First-principles data

r²SCAN gives a (001) slab of tetragonal Rb<sub>5</sub>H<sub>4</sub>Cl in I4/mmm, #139 (t<sub>film</sub> = 6.2 Å) an ionization potential (IP) of 3.76 eV.
LDA predicts that monoclinic Cd<sub>3</sub>InGaSnO<sub>8</sub> in Cm, #8 has a density of 6.938 g/cm^3, an average nearest-neighbour interatomic distance of 2.039 angstrom, a lattice parameter a of 18.10 angstrom, a length of lattice vector b of 3.358 angstrom, a cell parameter along the c axis of 6.094 angstrom and a β (conventional cell) of 96.78 °.
PBE gives tetragonal TaRu<sub>2</sub>Al in P4/mmm, #123 a Θ<sub>D</sub> (elastic) of 437.1 K.
r²SCAN predicts that the (110) surface of RuRhAl2 in P4/mmm (10.5 Å film) has a theoretical band gap E<sub>g</sub> of 0.00 eV.
B3LYP predicts that an Al-for-Si substitution (Al<sub>Si</sub>) (site 1 of 2) in coesite (SiO<sub>2</sub>) (substitution level 1/8) has a theoretical largest energy gap near the Fermi level of 6.592 eV, a theoretical occupied-unoccupied gap of 0.000 eV, a total spin magnetic moment of the cell of 1 Bohr magnetons and a largest atomic spin magnetic moment of 0.220 Bohr magnetons. In the lab, undoped SiO2 (phase not stated) shows a band gap of 9.0 eV (indirect).
PBE predicts that a (100) slab of monoclinic YSc<sub>4</sub>N<sub>5</sub> in C2/m, #12 (t<sub>film</sub> = 18.8 Å) has a theoretical band gap E<sub>g</sub> of 0.30 eV.
PBE predicts that a Si-for-Al substitution (Si<sub>Al</sub>) in cubic CoAl<sub>3</sub> in Pm-3m, #221 (substitution level 1/24) has a near-Fermi-level density of states (DOS, window half-width ≈ 0.4 eV) of 0.418 states/eV per atom.
MACE-MPA-0 (machine-learned potential) predicts that a neutral N monovacancy (V<sub>N</sub>) (next to 2 Al, 1 In and 3 Sc) in monoclinic Sc<sub>3</sub>In<sub>2</sub>AlN<sub>6</sub> in Cm, #8 (relative to the pure elements, supercell of 36 atoms) has a formation enthalpy of 2.42 eV.
PBE predicts that NbTi3C4 in Pmmm has a near-Fermi-level density of states (DOS, window half-width ≈ 0.4 eV) of 0.259 states/eV per atom.
PBEsol predicts that a thin film exposing the (001) face of AgCl (≈11-Å-thick layer) has a theoretical lowest direct band-gap energy E<sub>dir</sub> of 2.158 eV.
MACE-MPA-0 (machine-learned potential) predicts that rhombohedral TiAlGa<sub>2</sub>O<sub>6</sub> in R3, #146 has an elastic stiffness constant C<sub>44</sub> of 71.29 GPa, a highest zone-center phonon frequency of the computed cell of 612.7 cm⁻¹, an energy relative to the composition-weighted average of AlGa<sub>3</sub>O<sub>6</sub> and Ti<sub>3</sub>AlO<sub>6</sub> in their R3 forms of 20.93 meV/atom, a ν<sub>VRH</sub> of 0.311, a longitudinal acoustic velocity (polycrystalline average) of 7.490 km s⁻¹ and a v<sub>t</sub> (polycrystal) of 3.925 km s⁻¹.
SevenNet-0 (machine-learned potential) gives a (100) slab of ferroelectric NaNO<sub>2</sub> (t<sub>film</sub> = 8.9 Å) a surface energy of 0.24 J/m^2.
PBEsol gives cristobalite-type GeO<sub>2</sub> in P4<sub>1</sub>2<sub>1</sub>2, #92 a highest zone-center phonon frequency of the computed cell of 907.8 cm⁻¹.
optB86b-vdW predicts that a neutral Ti monovacancy (V<sub>Ti</sub>) in monoclinic TiNb<sub>2</sub>TaC<sub>4</sub> in P2/m, #10 (relative to the pure elements, supercell of 32 atoms) (remark: doubtful: it includes the strain energy of another functional's geometry) has a formation enthalpy of 5.90 eV.
PBEsol gives Ni3Fe in I4/mmm a lattice parameter a of 3.486 angstrom and a cell parameter along the c axis of 6.972 angstrom.
PBEsol predicts that a neutral Ga monovacancy (V<sub>Ga</sub>) in monoclinic Cu<sub>2</sub>InGaO<sub>4</sub> in C2/m, #12 (32-atom supercell) has a theoretical largest energy gap near the Fermi level of 1.013 eV and a theoretical occupied-unoccupied gap of 0.000 eV.
rSCAN predicts that ThCr2Si2-type BaRh<sub>2</sub>As<sub>2</sub> has a near-Fermi-level density of states (DOS, window half-width ≈ 0.4 eV) of 0.639 states/eV per atom.
r²SCAN predicts that a Zr-for-Y substitution (Zr<sub>Y</sub>) in rhombohedral LiYSe<sub>2</sub> in R-3m, #166 (x_Zr = 14.3%) has a lattice parameter a of 4.018 angstrom, a cell parameter along the c axis of 19.41 angstrom, an average distance from the dopant site to its 6 nearest neighbors of 2.748 angstrom and a volume change per atom of -2.067 %.
PBE predicts that a neutral In self-interstitial (In<sub>i</sub>) in orthorhombic InAlN<sub>2</sub> in Pmn2<sub>1</sub>, #31 (32-atom supercell) has a greatest distance moved by any host atom of 1.333 angstrom.
HSE06@PBE predicts that tetragonal Rb<sub>2</sub>FCl in P4/mbm, #127 has a theoretical band gap E<sub>g</sub> of 5.68 eV.
PBE predicts that tetragonal Al<sub>3</sub>Ga<sub>2</sub>P<sub>5</sub> in I-4m2, #119 has a highest zone-center phonon frequency of the computed cell of 464.0 cm⁻¹.
HSE06@PBE gives orthorhombic Sb<sub>2</sub>Se<sub>3</sub> in Pnma, #62 a theoretical band gap E<sub>g</sub> of 1.23 eV. In experiments on it, the band gap is 1.2 eV (orthorhombic).
r²SCAN predicts that a (110) slab of tetragonal HfNbC<sub>2</sub> in P4/mmm, #123 (t<sub>film</sub> = 4.5 Å) has an electron work function of 3.13 eV.
PBE+D3(BJ) predicts that a neutral H interstitial defect (H<sub>i</sub>) in α-Ge<sub>3</sub>N<sub>4</sub> (nitrogen-rich, 28 atoms/cell) (remark: doubtful: it includes the strain energy of another functional's geometry) has a formation enthalpy of 1.34 eV.